Simulation summary

tetragonal ordered BeTe0.75Se0.25 (P-4m2)
functional: r2SCAN meta-GGA
remark: signs depend on the cell's orientation
linear electro-optic coefficient r51: 0.29 pm/V
linear electro-optic coefficient r13: 0.21 pm/V

monoclinic BaBe(PO4)F (Cc)
functional: r2SCAN meta-GGA
Ba RMS displacement per axis at 0 K: 0.039 Å
Be RMS displacement per axis at 0 K: 0.059 Å
P RMS displacement per axis at 0 K: 0.041 Å
O RMS displacement per axis at 0 K: 0.058 Å
F RMS displacement per axis at 0 K: 0.064 Å

cubic LaMnNi4H7 (F-43m)
functional: HSE06 hybrid DFT
computed VBM–CBM gap: 0.46 eV

monoclinic KLiCuF6 (C2/m)
functional: HSE06 hybrid DFT
maximum absolute site-projected moment within Cu spheres: 0.72 Bohr magnetons

monoclinic Na3Sc2IrO6 (C2/m)
functional: r2SCAN meta-GGA
absolute value of the nuclear quadrupole coupling constant of iridium: 118 MHz
highest-frequency Ir NQR line: 58.8 MHz

monoclinic Cu2In2TeS3 (C2), H_i
functional: HSE06 hybrid DFT
remark: further charges may be stable
(+/−) transition level above the valence band: 0.95 eV
(+/−) transition level below the conduction band: 0.09 eV

tetragonal vanadium diantimonide (VSb2) (I4/mcm), V 2p, reference: vanadium, in space group 229
functional: r2SCAN meta-GGA
electron binding energy with the Fermi level taken as zero: 511.84 eV
final-state contribution to the CLS: -0.70 eV

monoclinic NaFeN (P2_1/c)
functional: r2SCAN meta-GGA
Neel temperature: 314 K
maximum magnon propagation speed: 50 km/s
minimum spin-wave velocity: 9.2 km/s

orthorhombic PtOF2 (Pca2_1), F_O
functional: r²SCAN+rVV10 with HSE06 band edges
no. of unpaired electrons for defect charge -1: 2

ScNi contact on AlGaN2(000-1)
functional: r2SCAN meta-GGA
γ_int: -0.97 J m⁻²

orthorhombic silver copper sulfide (AgCuS) (Pnma)
functional: r²SCAN+SOC
remark: The undoped crystal's own electrons and holes change the coefficient by 10 μV/K or more up to 10¹⁸ per cm³ at 600 K and up to 10¹⁹ at 900 K, and the second set's often at heavier doping and lower temperature too. Those values, of which some even have their sign reversed, hang on the gap, and on giving electrons and holes the same relaxation time. r2SCAN usually makes a gap too narrow
intrinsic Seebeck coefficient at 300 K: 259 μV/K

rhombohedral LiMn3(HSeO3)6(SeO3)2 (R-3), for T = 300 K
functional: r²SCAN+U
heat-capacity-weighted relative anharmonic linewidth (% of phonon frequency): 3.5

tetragonal LaPd4Au2 (I4/mmm)
functional: r2SCAN meta-GGA
principal EFG component V_zz at the Au site: -7.84 ×10²¹ V/m²
EFG asymmetry parameter η at the Au site: 0.00
absolute value of the nuclear quadrupole coupling constant of gold: 104 MHz
highest-frequency Au NQR line: 51.8 MHz

hexagonal molybdenum tribromide (MoBr3) (P6_3/mcm)
functional: r²SCAN+SOC
Mo orbital moment for magnetization along the c axis: -0.012 Bohr magnetons
Mo orbital moment for magnetization along [1 −1 0]: -0.011 Bohr magnetons

orthorhombic Zn3BeO4 (Pmn2_1), Gd_Zn, Wyckoff site 2a, (x, y, z) = (0, 0.15, 0), atomic chemical potentials minimizing the defect formation energy
functional: r²SCAN with HSE06 band edges
remark: further charges may be stable
formation energy (E_F = E_g/2): 0.20 eV

Co4Ir5 (I4/mmm)
functional: r²SCAN+SOC
Co orbital moment for magnetization along the c axis: 0.071 Bohr magnetons

β-Zn2P2O7 (C2/m), interstitial Zn, in the growth that favours it most
functional: r²SCAN with HSE06 band edges
remark: further charges may be stable
formation energy (E_F = E_g/2): 1.38 eV

trigonal BaMnAsO6 (P312)
functional: r2SCAN meta-GGA
spin-wave exchange stiffness D: 307 meV Å²
exchange stiffness A: 2.0 pJ/m

TiIrGe (Pnma)
functional: r2SCAN meta-GGA
principal EFG component V_zz at the Ir site: -6.08 ×10²¹ V/m²
EFG asymmetry parameter η at the Ir site: 0.61

Sc2GeBr2 (R-3m)
functional: r²SCAN+rVV10 shifted to the HSE06 gap
linear absorption coefficient (direct transitions, 589 nm): 25 per μm

hexagonal Mg14CoBi (P-6m2)
functional: r2SCAN meta-GGA
Bader partial charge averaged over Co sites: -3.84 e
Bader partial charge averaged over Bi sites: -2.51 e

monoclinic Rb4HgF7 (C2/m)
functional: r²SCAN shifted to the HSE06 gap
linear absorption coefficient (direct transitions, 589 nm): 15 per μm

MnAl2Se2S2 (C2)
functional: r2SCAN meta-GGA
Mn RMS displacement per axis at 0 K: 0.051 Å
Al RMS displacement per axis at 0 K: 0.053 Å
Se RMS displacement per axis at 0 K: 0.045 Å
S RMS displacement per axis at 0 K: 0.054 Å

orthorhombic Sc6Co5Pt (Cmmm)
functional: r2SCAN meta-GGA
principal EFG component V_zz at the Pt site: 1.71 ×10²¹ V/m²
EFG asymmetry parameter η at the Pt site: 0.98

clinopyroxene NaCrGe2O6
functional: r²SCAN+SOC
MCA constant: 0.035 MJ/m³
magnetocrystalline anisotropy energy: 0.025 meV per magnetic atom

γ′-TiCo3, neutral V_Ti, titanium-rich environment
functional: r2SCAN meta-GGA
defect formation energy without geometry optimisation: 3.11 eV

orthorhombic Te2SO7 (Pmn2_1), Nb_Te
functional: r²SCAN+rVV10 with HSE06 band edges
remark: further charges may be stable
zero-phonon energy for hole capture at a centre of charge -1: 2.83 eV
d_FC (hole capture, initial charge state -1): 1.44 eV
mean phonon energy ħω for hole capture at q = -1: 41 meV
classical activation energy for non-radiative capture of a hole by the defect with charge -1: 0.34 eV
luminescence band maximum for radiative capture of a hole by the defect with charge -1: 1.39 eV
emission bandwidth at 300 K for hole capture by a center of charge -1: 0.70 eV

orthorhombic LiLa4CuO8 (Cmmm), positive charge carriers (holes)
functional: HSE06+SOC
Seebeck coefficient at 900 K and a carrier concentration of 1e+18 cm⁻³: 794 μV/K
Seebeck coefficient at 900 K and a carrier concentration of 1e+19 cm⁻³: 596 μV/K
Seebeck coefficient at 900 K and a carrier concentration of 1e+20 cm⁻³: 398 μV/K
Seebeck coefficient at 900 K and a carrier concentration of 1e+21 cm⁻³: 204 μV/K

monoclinic La2VN3 (C2/c)
functional: r2SCAN meta-GGA
free-carrier plasma frequency: 1.57 eV
Fermi-surface rms average of v_F: 2.28 ×10⁵ m/s
ρλ: 48.6 ×10⁻¹⁶ Ω m²
smallest intraband plasma frequency: 0.98 eV
max. plasma freq.: 1.83 eV
product of resistivity and electron mean free path along the most favourable axis: 36.5 ×10⁻¹⁶ Ω m²

orthorhombic manganese selenate (MnSeO4) (Pnma)
functional: r²SCAN+SOC
MCA constant: 0.0007 MJ/m³
magnetocrystalline anisotropy energy: 0.0004 meV per magnetic atom

RbK3ZnSb2 (P63/mmc)
functional: r²SCAN+rVV10 shifted to the HSE06 gap
linear absorption coefficient (direct transitions, 589 nm): 5.2 per μm

tetragonal Sr2Ca2Bi2S (I4/mmm), electrons as charge carriers
functional: HSE06+SOC
Seebeck coefficient at 300 K and a carrier concentration of 1e+18 cm⁻³: -361 μV/K
Seebeck coefficient at 300 K and a carrier concentration of 1e+19 cm⁻³: -176 μV/K
Seebeck coefficient at 300 K and a carrier concentration of 1e+20 cm⁻³: -53 μV/K